formula; space group; system; functional; remark; result
clean Ru(0001) surface; -; "MoO2Cl2 adsorbed on a full inhibitor layer of (dimethylamino)trimethylsilane (bound by SiMe3(NMe2) → SiC5H14N* + ½ H2; 1.9 per nm²), surface cell area 1.57 nm²"; rev-vdW-DF2//r²SCAN+rVV10; "not checked against measurements; it binds more strongly between the inhibitors"; adsorption energy for molecular (undissociated) adsorption, negative if favourable -0.74 eV
inward diffusion of H at the Al/Rh-terminated RhAl(110) surface; -; 1.3 H atoms/nm², from its most stable site on the surface to that up to 2.15 Å deep, no tunneling; RPBE + harmonic transition-state theory on rescaled rev-vdW-DF2 geometries and vibrations; not checked against measurements; "log₁₀(k/s⁻¹) at 200 °C -0.1; log₁₀(k/s⁻¹) at 300 °C 2.2; log₁₀(k/s⁻¹) at 400 °C 3.9"
MoO2Cl2* dissociation to MoOCl2* + O* on Cl/Mo(110) with 5.3 Cl atoms/nm²; -; supercell area of 1.12 nm²; harmonic transition-state theory on optB88-vdW//rev-vdW-DF2; "the same calculation in rev-vdW-DF2 missed its lab check on clean surfaces' barriers; the layer rearranges into a higher form than its reference, and a lower one may exist; may be too fast, as any rise to the separated fragments isn't counted"; common logarithm of the reaction probability per surface collision from the gas phase at 300 °C, layer blocking not included 0.0
amorphous SiO2 surface at a coverage of 4.1 OH per nm²; -; "C atom (in a molecule with no bond to the surface; bonded to H and 2 C; one of 2 alike) of intact adsorbed pyrrole, adsorption density 0.69 nm⁻²"; r²SCAN ΔSCF on r²SCAN+rVV10 geometries; "not checked against measurements; one small patch, and a learned potential made the glass; the surface is metastable, as it has a lower form"; "core-level C 1s binding-energy shift (relative to C bonded to H and 2 C in gaseous pyrrole) 0.15 eV; initial-state part of the C 1s shift (relative to C bonded to H and 2 C in gaseous pyrrole) 0.92 eV; final-state (screening) part of the C 1s shift (relative to C bonded to H and 2 C in gaseous pyrrole) -0.77 eV"
amorphous In-Ga-Zn oxide (In:Ga:Zn = 2:2:1); -; "O atom (bonded to 1 In, 1 Ga and 2 Zn; 3.76 Å from the defect) at interstitial H (charge +1; as a hydroxyl; nearest metals In at 2.6 Å, In at 2.8 Å, In at 2.9 Å, In at 3.0 Å and Ga at 3.1 Å)"; HSE06 on r²SCAN geometries; "such values missed their lab check; a learned potential made the glass"; ¹⁷O quadrupolar coupling constant C_Q 2.46 MHz
zinc-blende aluminum phosphide; F-43m; Cu-for-Al substitution (CuAl), charge state -2; PBEsol; -; "d(Cu–P) for the 4 closest P atoms 2.28 Å; Cu–P stretching force constant for the 4 nearest P neighbors 4.2 eV/Å²"
CoF(CO) → CoF + CO (gas phase); -; -; ωB97M-V//ωB97X-D3(BJ); "not checked against measurements; unsure, as CCSD(T) disagrees; a ground state's spin is unsure; spin-contaminated"; BDE at 0 K 1.66 eV
Mn(OH)2⁻ + O dissociation channel of electron attachment to an isolated MnO(OH)2 molecule; -; -; B2GP-PLYP-D3(BJ)//ωB97X-D3(BJ); "not checked against measurements; spin-contaminated"; minimum energy thermochemically required for the reaction at 0 K 1.58 eV
gaseous Sn(allyl); -; name: (allyl)tin; B2GP-PLYP-D3(BJ)//ωB97X-D3(BJ); not checked against measurements; "IP_vert 6.37 eV; adiabatic IP 6.34 eV; EA_v 0.34 eV; adiabatic electron affinity including structural rearrangement of the anion 0.65 eV; vertical detachment energy of the rearranged anion 1.08 eV"
amorphous InGaZnO4 surface at a coverage of 6.9 OH per nm²; -; "N atom (bonded to 2 H and N; accepting an H bond from O) of intact adsorbed N2H4, adsorption density 0.86 nm⁻²"; PBEsol ΔSCF on r²SCAN+rVV10 geometries; "not checked against measurements; one small patch, and a learned potential made the glass; the surface is metastable, as it has a lower form"; N 1s core-level shift with respect to N bound to 2 H and another N in gaseous N2H4 -1.28 eV
gaseous SnCl3(StBu); -; name: (tert-butanethiolato)trichlorotin; ωB97M-V//ωB97X-D3(BJ); -; "S 3p weight in the hole orbital created by vertical ionization 86 %; C 2p weight in the hole orbital created by vertical ionization 4 %; rms radius of the orbital vacated by ionization without geometry relaxation 1.6 Å"
bare (001) surface of the monoclinic polymorph of HfO2; -; ordered monolayer of the thiol C11H24S (R-SH → RS* + H*, R = undecyl, H* on a surface anion), molecular coverage 3.79 nm⁻², 1 per periodic cell; r²SCAN+rVV10 on rev-vdW-DF2 geometries; "this kind of calculation missed its lab check; such changes were mostly too negative"; coating-induced work function change Δφ from the vacuum level shift under flat-band conditions -1.24 eV